Calculated properties

MACE-MPA-0 (machine-learned potential) gives As1 La4 N3 (Pm-3m) (remark: doubtful: the cell and its end members may not have kept one structure) an energy of mixing from LaN and LaAs in the Fm-3m structure of 306.3 meV/atom.